Calculated properties

At the HSE06 level, a cobalt atom occupying an yttrium lattice site in C-type Y2O3 (on Y bonded to 6 O at 2.28 Å on average, magnetization 3 μB per cell at charge -1 and 2 μB per cell at charge -2, not the lowest-energy form at charge -1) (remark: such energies were too low in their lab check) shows a vertical photoionization energy for electron emission from charge state -2 of 2.19 eV. At the HISS level, a vacancy of O next to a vacancy of Zr in HfZrO4 (Pc) (on the O site with 1 Hf + 2 Zr neighbours at a mean 2.11 Å, net spin 0 μB at charge -2 and 1 μB at charge -3) (remark: such values missed their lab check) shows a vertical photoionization energy for electron emission from charge state -3 of 2.07 eV. At the HSE06 level, a chromium atom occupying a boron lattice site in zinc-blende BN (total spin moment of 4 μB in the -1 charge state and 5 μB in the -2 charge state) (remark: such energies were too low in their lab check) shows a vertical photoionization energy for electron emission from charge state -2 of 0.54 eV and a vertical emission energy for radiative hole capture at charge state -2 of 5.25 eV. At the DD-r²SCAN level, F on O's site in rutile TiO2 (P42/mnm) (net spin 0 μB at charge +1 and 1 μB at charge 0) (remark: depends on the cell's size; such values missed their lab check) shows a vertical photoionization energy for electron emission from charge state 0 of 1.28 eV. At the HSE06 level, the scandium-vacancy pair (Sc_{Hf}–V_{O}) in monoclinic HfO2 (O site with Hf coordination number 4 and average bond distance 2.20 Å, supercell moment 0 μB for charge -1, 1 μB for charge -2) (remark: the pair isn't bound at some charges; such energies were too low in their lab check) shows a vertical photoionization energy for electron emission from charge state -2 of 0.89 eV. At the DD-r²SCAN level, As on O's site in bixbyite In2O3 (Ia-3) (net spin 0 μB at charge +3 and 1 μB at charge +2, in a metastable form at charge +3) (remark: it has rearranged away from the named sites; a lower electronic state was found; one charge is never the lowest (negative U); such values missed their lab check) shows a vertical photoionization energy for electron emission from charge state +2 of 3.36 eV. At the HSE06 level, a titanium atom occupying a zirconium lattice site in baddeleyite (ZrO2) (total spin moment of 1 μB in the -1 charge state and 2 μB in the -2 charge state) (remark: such energies were too low in their lab check) shows a vertical photoionization energy for electron emission from charge state -2 of 1.02 eV. According to HISS, a carbon atom occupying a lanthanum lattice site in hexagonal La2O3 (total spin moment of 2 μB in the +3 charge state and 1 μB in the +2 charge state) (remark: the same atoms are lower as another defect; the host also self-traps holes; such values missed their lab check) has a vertical optical transition energy for hole ionization at q = +3 of 2.34 eV. According to DD-r²SCAN, interstitial H in MgO (Fm-3m) (net spin 0 μB at charge +1 and 1 μB at charge 0) (remark: one charge is never the lowest (negative U); such values missed their lab check) has a vertical photoionization energy for electron emission from charge state 0 of 6.30 eV and a vertical emission energy for radiative hole capture at charge state 0 of 2.32 eV. At the HISS level, a chlorine atom occupying a tellurium lattice site in ZnTe (total spin moment of 1 μB in the 0 charge state and 0 μB in the -1 charge state) (remark: one charge is never the lowest (negative U); such values missed their lab check) shows a vertical photoionization energy for electron emission from charge state -1 of 1.84 eV and a vertical emission energy for radiative hole capture at charge state -1 of 0.78 eV. At the HSE06 level, a tin atom occupying an aluminum lattice site in rhombohedral LaAlO3 (total spin moment of 1 μB in the 0 charge state and 0 μB in the -1 charge state) (remark: one charge is never the lowest (negative U); such energies were too low in their lab check) shows a vertical photoionization energy for electron emission from charge state -1 of 2.25 eV and a vertical emission energy for radiative hole capture at charge state -1 of 3.21 eV. At the r2SCAN level, a palladium atom occupying a gallium lattice site in GaP (total spin moment of 1 μB in the -2 charge state and 0 μB in the -3 charge state) (remark: such energies were too low in their lab check) shows a vertical photoionization energy for electron emission from charge state -3 of 0.32 eV, a vertical emission energy for radiative hole capture at charge state -3 of 1.53 eV and a vertical optical transition energy for hole ionization at q = -2 of 1.84 eV.